Computed values

We ran r2SCAN+U, at 300 K with vibrations on strontium manganese oxide (SrMn₂O₃) in Cmc2₁ and found that its mean atomic volume at T = 300 K including lattice vibrations from r2SCAN with a Hubbard U correction is 15.46 Å³ per atom.

We ran HSE06, of the electrons alone, at long wavelengths on lead hafnium titanium oxide (Pb₂HfTiO₆) in R3m and found that its birefringence is 0.072 and its index of refraction is 2.374.

We ran r2SCAN+rVV10 on the (101) surface of KLiMgSbP in P4/nmm and found that its surface energy is 0.56 J/m2.

We ran phonons at Γ and the response to a field (r2SCAN+rVV10) on copper gold aluminum telluride (CuAuAl₂Te₄) in I4̄ (temperature: 300, bands: hse06, carriers: electrons, doping: 19) and found that its ε_s (AMSET input) is 11.3 and its effective phonon energy for polar optical scattering is 24 meV.

When molybdenum oxide (MoO₃) in P2₁ is calculated with r²SCAN, the shear modulus is 43 GPa and the elastic modulus is 91 GPa.

When In₂Si₂O₇ in Fd3̄m is calculated with HSE06, the calculated smallest direct gap is 4.22 eV.

We ran full matrix elements in PBEsol, on HSE06's bands on potassium tin antimonide (KSnSb) in P6₃mc (carriers: electrons) and found that its mobility of electrons from a full-matrix-element calculation is 290 cm2/V·s.

When CdMn4S5 in I4/m is calculated with r²SCAN, the formation energy per atom is -0.99 eV atom⁻¹.